{"formula": "Ag2ZnBr4", "sg": "I-4", "xc": "HISS+SOC", "volume [Å³ per atom]": 30.7}
{"formula": "SrLuZn2Si2", "sg": "P-3m1", "xc": "DFT-PBEsol", "volume [Å³ per atom]": 20.4}